Sn4S5Se3 (Pm), Pm ordering, 46% unlike pairs; MACE-MPA-0+D3(BJ) (machine-learned potential); formation energy from the elements -0.5 eV/atom
rock-salt NaBr (Fm-3m), +1.5% biaxial strain in the (001) plane; GW (G₀W₀@PBE); calculated lowest direct band-gap energy E_dir 6.480 eV [lab value: unstrained NaBr (rock-salt, Fm-3m): band gap 7.5 eV (approximate)]